{"compound": "SiF4 adsorbed on bare Si(100), with buckled dimers (p(2×2))", "system": "coverage 0.85 per nm², reacted: split into SiF3 (on Si) and F (on Si), 1 Si-F bond opened", "method": "rev-vdW-DF2//r2SCAN+rVV10", "remark": "the same calculation in r2SCAN+rVV10 missed its lab check; other products may be lower", "reactive adsorption energy from the gas (negative if exothermic) [eV]": -1.68}
{"compound": "OH on am-SiO2 with a surface Si-CH3 concentration of 4.1×10¹⁴ cm⁻²", "system": "coverage 0.69 per nm², reacted: its O on 1 Si, CH3 came loose from the slab, and in the surface 1 Si-C bond opened", "method": "rev-vdW-DF2//r2SCAN+rVV10", "remark": "not checked against measurements; one small patch, and a learned potential made the glass; other products may be lower", "reactive adsorption energy from the gas (negative if exothermic) [eV]": -2.48}
{"compound": "ZrCl4 adsorbed on fluorinated wurtzite ZnO(10-10), with 11.9 F per nm²", "system": "coverage 0.75 per nm², reacted: split into ZrF2Cl3 (with F2 from the surface, on O and Zn) and Cl (on Zn), 1 Zr-Cl bond opened", "method": "rev-vdW-DF2//r2SCAN+rVV10", "remark": "not checked against measurements; the surface is metastable, as it has a lower form; other products may be lower", "reactive adsorption energy from the gas (negative if exothermic) [eV]": -2.01}
{"compound": "Hf(NMe2)4 adsorbed on Si0.5Ge0.5(100)-(2×1), with one Cl on each dimer atom", "system": "coverage 0.82 per nm², reacted: HfC8H24N4Cl (with Cl from the surface, on Si)", "method": "rev-vdW-DF2//r2SCAN+rVV10", "remark": "not checked against measurements; one random arrangement of the alloy; other products may be lower", "reactive adsorption energy from the gas (negative if exothermic) [eV]": -0.91}
{"compound": "CH2 on an amorphous HfO2 film surface with [OH] = 6.7 nm⁻²", "system": "coverage 0.84 per nm², reacted: CH3 (with H from the surface, on O)", "method": "HSE06-D3//r2SCAN+rVV10", "remark": "not checked against measurements; one small patch, and a learned potential made the glass; other products may be lower", "reactive adsorption energy from the gas (negative if exothermic) [eV]": -4.05}